* Sr2AlNbO6 (strontium aluminum niobate) in Fm-3m, No. 225: HSE06 calculated minimum vertical gap between the valence and conduction bands 4.51 eV
* Ga7Sn8WF40 in P-1: r2SCAN V/N 14.1 Å³ per atom